DFT results

| Crystal | Symmetry | System | Method | Remark | Surface energy [J/m2] |
|---|---|---|---|---|---|
| sodalite-type Cd₄Al₆O₁₂Te | - | (1 0 0)-oriented surface | r2SCAN | - | 1.64 |
| InSn2Br5 | I4/mcm | (103) surface | r2SCAN+rVV10 | - | 0.21 |
| Ge1 Mg1 Sr1 | No. 62 | (1 0 2)-oriented surface | r2SCAN | - | 0.80 |
| CdAlSbS | R3m | (01-18) surface | r2SCAN | - | 0.57 |
| Ca2 Mg1 O6 W1 | No. 14 | (0 1 0)-oriented surface | r2SCAN+rVV10 | - | 1.44 |
| Bi2 Ti4 Zn1 | No. 140 | (3 1 0)-oriented surface | r2SCAN | - | 1.16 |
| Mg2 S4 Se1 Zn3 | No. 8 | (5 1 0)-oriented surface | r2SCAN+rVV10 | - | 0.69 |
| Ca2 N3 V1 | No. 15 | (0 1 0)-oriented surface | r2SCAN | - | 0.93 |
| B3 Pt4 | No. 15 | (1 0 1̄)-oriented surface | r2SCAN | - | 0.92 |
| Ag1 Bi1 O1 Te1 | No. 129 | (2 0 1)-oriented surface | r2SCAN | - | 0.37 |
| LiNbO3-type ZnTiO₃ | No. 161 | (011̄5)-oriented surface | r2SCAN+U | - | 1.23 |
| Li3 O6 Sb1 Zn2 | No. 12 | (1 1 0)-oriented surface | r2SCAN | - | 0.98 |
| Au2 Ba1 Sn2 | No. 129 | (1 1 3)-oriented surface | r2SCAN | - | 0.68 |
| C1 V3 | No. 182 | (112̄2)-oriented surface | r2SCAN | - | 3.02 |
| Cu2 Mg1 S3 Se1 Si1 | No. 31 | (0 1 0)-oriented surface | r2SCAN+rVV10 | - | 0.41 |
| MgAg3Al | P21/c | (010) surface | r2SCAN | - | 0.88 |
| LaAuO3 | P21/c | (010) surface | r2SCAN | - | 0.58 |
| YbBr2 | Pnnm | (100) surface | r2SCAN | - | 0.28 |
| Al1 F5 Rb2 | No. 123 | (1 0 1)-oriented surface | r2SCAN | - | 0.36 |
| Be1 Cr2 O4 | No. 62 | (1 0 1)-oriented surface | r2SCAN+U | - | 2.13 |
| K2MgSnTe4 | I-42m | (110) surface | r2SCAN+rVV10 | may be polar | 0.72 |
| C5 Ta2 Ti4 | No. 12 | (1 0 1̄)-oriented surface | r2SCAN | - | 2.13 |
| BiScO4 | P21212 | (011) surface | r2SCAN | - | 1.05 |
| Al1 Ge1 V6 | No. 123 | (3 1 2)-oriented surface | r2SCAN | - | 2.38 |
| C15 ZrZn2 | Fd-3m | (100) surface | r2SCAN | - | 1.80 |
| CaSn2As2 | R-3m | (0001) surface | r2SCAN+rVV10 | - | 0.34 |
| hexagonal La2O3 | P-3m1 | (01-12) surface | r2SCAN+rVV10 | - | 1.08 |
| C3 N8 O6 | No. 18 | (0 1 0)-oriented surface | r2SCAN+rVV10 | - | 0.12 |
| C1 Sn1 Zr3 | No. 63 | (0 1 1)-oriented surface | r2SCAN | - | 1.72 |
| ScHf2N3 | C2/m | (10-1) surface | r2SCAN | - | 1.65 |
| Sr2PtZn3 | Fmmm | (102) surface | r2SCAN | - | 0.70 |
| N1 Y2 | No. 164 | (011̄1)-oriented surface | r2SCAN+rVV10 | - | 1.18 |